- Sn3Sr8GeP8 (space group No. 1), constrained to the Ba8Sn3GeP8 lattice: DFT (PBEsol) ⟨dNN⟩ 2.740 angstrom, first-shell ⟨d⟩ at the Sr site 3.400 angstrom
- alpha-Ti (space group P63/mmc), +4.5% shear strain between [0001] and [11-20]: r2SCAN meta-GGA ⟨dNN⟩ 2.821 angstrom, shortest Ti–neighbor distance in the first coordination shell 2.821 angstrom, longest center-to-vertex distance in the Ti coordination polyhedron 2.935 angstrom
- Zr-Ti-Co compound ZrTiCo2 (space group No. 225), biaxially strained by -2.4% in the (111) plane, cell otherwise fixed: r2SCAN meta-GGA ⟨dNN⟩ 2.630 angstrom, shortest Zr–neighbor distance in the first coordination shell 2.637 angstrom, longest center-to-vertex distance in the Zr coordination polyhedron 2.675 angstrom
- barium gold oxide (BaAu2O2) (space group No. 141): r2SCAN meta-GGA (remark: doubtful) ⟨dNN⟩ 2.150 angstrom, cell length c 10.62 angstrom, average distance from the Au site to its 2 nearest neighbors 2.036 angstrom
- magnesium zinc selenide (MgZnSe2) (space group No. 156), ε = +4.5% along [0001], all other strain components zero: r2SCAN meta-GGA ⟨dNN⟩ 2.532 angstrom, shortest Mg–neighbor distance in the first coordination shell 2.562 angstrom, longest center-to-vertex distance in the Mg coordination polyhedron 2.660 angstrom
- cesium sodium phosphide (Cs2NaP) (space group No. 194), constrained to the Rb2NaP lattice: DFT (PBEsol) ⟨dNN⟩ 3.287 angstrom, average distance from the Cs site to its 11 nearest neighbors 3.570 angstrom
- alpha-trisilicon tetranitride (space group No. 159), +5.4% [0001]/[11-20] shear strain: HSE06 hybrid DFT ⟨dNN⟩ 1.723 angstrom, shortest Si–neighbor distance in the first coordination shell 1.704 angstrom, longest center-to-vertex distance in the Si coordination polyhedron 1.759 angstrom
- Nb3GeN (space group Cmcm), on the lattice of V3GeN: DFT (PBEsol) ⟨dNN⟩ 2.113 angstrom, average distance from the Nb site to its 2 nearest neighbors 2.037 angstrom
- geikielite (MgTiO3) (space group R-3), -4.5% uniaxial strain along [0001], other dimensions held: HSE06 hybrid DFT ⟨dNN⟩ 1.886 angstrom, shortest Ti–neighbor distance in the first coordination shell 1.855 angstrom, longest center-to-vertex distance in the Ti coordination polyhedron 2.057 angstrom
- Mn-Ru-Pt-Ni compound MnRu2PtNi4 (space group No. 123), constrained to the MnCo2PtNi4 lattice: DFT (PBEsol) ⟨dNN⟩ 2.491 angstrom, average distance from the Ru site to its 12 nearest neighbors 2.514 angstrom
- C3H9ClGe (space group No. 11), constrained to the C3H9ClSi lattice: HSE06+D3 ⟨dNN⟩ 1.230 angstrom, average distance from the Ge site to its 3 nearest neighbors 1.929 angstrom
- Ni-Cu-In compound Ni2CuIn2 (space group No. 156), constrained to the Ni2AgIn2 lattice: DFT (PBEsol) ⟨dNN⟩ 2.530 angstrom, average distance from the Cu site to its 11 nearest neighbors 2.791 angstrom
- Ti-Cu-Ni compound Ti12Cu3Ni (space group No. 139), ε = +2% along [110], all other strain components zero: r2SCAN meta-GGA ⟨dNN⟩ 2.711 angstrom, shortest Ni–neighbor distance in the first coordination shell 2.646 angstrom, longest center-to-vertex distance in the Ni coordination polyhedron 2.923 angstrom
- silyl fluoride (space group No. 14), +2.25% [001]/[010] shear strain: HSE06+D3 ⟨dNN⟩ 1.504 angstrom, shortest H–neighbor distance in the first coordination shell 1.472 angstrom, longest center-to-vertex distance in the H coordination polyhedron 1.475 angstrom
- C4H5NO4S (space group No. 2), biaxially strained by +4.5% in the (001) plane, cell otherwise fixed: HSE06+D3 ⟨dNN⟩ 1.201 angstrom, shortest N–neighbor distance in the first coordination shell 1.042 angstrom, longest center-to-vertex distance in the N coordination polyhedron 1.042 angstrom
- Cu3Au-type Ni3Pt, +1.2% [110]/[001] shear strain: r2SCAN meta-GGA ⟨dNN⟩ 2.552 angstrom, shortest Pt–neighbor distance in the first coordination shell 2.552 angstrom, longest center-to-vertex distance in the Pt coordination polyhedron 2.573 angstrom
- C6FI2N3O6 (space group C2), +2% uniaxial strain along [001], other dimensions held: HSE06+D3 ⟨dNN⟩ 1.372 angstrom, shortest F–neighbor distance in the first coordination shell 1.316 angstrom, longest center-to-vertex distance in the F coordination polyhedron 1.316 angstrom
- manganese niobium sulfide (Mn2NbS4) (space group No. 12), constrained to the Mn2VS4 lattice: DFT (PBEsol) ⟨dNN⟩ 2.266 angstrom, average distance from the Nb site to its 6 nearest neighbors 2.415 angstrom
- molybdenum sesquioxide (space group No. 167), ε = +2% along [11-20], all other strain components zero: r2SCAN meta-GGA ⟨dNN⟩ 2.060 angstrom, shortest O–neighbor distance in the first coordination shell 2.060 angstrom, longest center-to-vertex distance in the O coordination polyhedron 2.144 angstrom
- Li3AgSc4Se8 (space group P-3m1), on the lattice of Li3AgLu4Se8: DFT (PBEsol) ⟨dNN⟩ 2.760 angstrom, average distance from the Sc site to its 6 nearest neighbors 2.732 angstrom
- BiSbSe3, 2D slab: DFT (PBEsol) ⟨dNN⟩ 2.806 angstrom, vertical height h between the lowest and highest atoms 6.929 angstrom, a 4.052 angstrom, b 7.040 angstrom, first-shell ⟨d⟩ at the Se site 2.916 angstrom
- PtPdSe2O6 (space group No. 2), ε = -3% along [001], all other strain components zero: r2SCAN+rVV10 ⟨dNN⟩ 1.786 angstrom, shortest Pd–neighbor distance in the first coordination shell 2.013 angstrom, longest center-to-vertex distance in the Pd coordination polyhedron 2.014 angstrom
- Mo-Cr-Pt compound MoCrPt6 (space group No. 123), biaxially strained by +3% in the (100) plane, cell otherwise fixed: DFT (PBEsol) ⟨dNN⟩ 2.775 angstrom, shortest Pt–neighbor distance in the first coordination shell 2.767 angstrom, longest center-to-vertex distance in the Pt coordination polyhedron 2.868 angstrom
- Cu3AgGa2Al2Te8 (space group C2), +1.6% biaxial strain in the (001) plane, other dimensions held: HSE06 hybrid DFT ⟨dNN⟩ 2.651 angstrom, shortest Te–neighbor distance in the first coordination shell 2.619 angstrom, longest center-to-vertex distance in the Te coordination polyhedron 2.778 angstrom